r²SCAN+rVV10 gives YNiCl (R-3m) a theoretical density of 4.60 g cm⁻³, a decomposition energy (negative if stable) of 231 meV atom⁻¹, a cohesive energy of 4.69 eV/atom and a DOS(EF) of 0.29 per eV per atom.
vdW-DF-cx predicts that NbSiSb (P4/nmm, no. 129) has a cell volume per atom of 18.1 Å3/atom.
r²SCAN+rVV10 gives (NH4)4Rb4NaCd6InF24 (P-1, no. 2) a formation energy of -1.98 eV/atom.
DFT-r2SCAN gives CuIn3P2S2 (P-4m2, no. 115) a bulk elastic modulus of 70 GPa.
r²SCAN+D4 gives LuGeSe3 (P2_1/c, no. 14) a cell volume per atom of 22.3 Å3/atom.
DFT-r2SCAN predicts that Co21Cu6Al25Ge2 (Cmmm, no. 65) (remark: the magnetic order is undecided) has a net spin moment of 0.00 μB per atom.
DFT-r2SCAN gives BaPt5 (P6/mmm, no. 191) a formation energy of -0.57 eV/atom.
r²SCAN+rVV10 predicts that SnIr2Te2S (P2_1/c, no. 14) has a cell volume per atom of 20.9 Å3/atom.
DFT-r2SCAN gives W4O13 (P1, no. 1) a bulk elastic modulus of 104 GPa.
DFT-r2SCAN gives TiTa2N2 (R-3m, no. 166) a shear modulus μ of 129 GPa and a modulus of elasticity of 337 GPa.
r²SCAN+U gives CrTi23O48 (Pmmm) an energy to create one oxygen vacancy on a crystal facet of 0.75 eV.
DFT-r2SCAN gives HfTaOsSn (001) (P4/nmm, no. 129) an electron work function of 5.08 eV.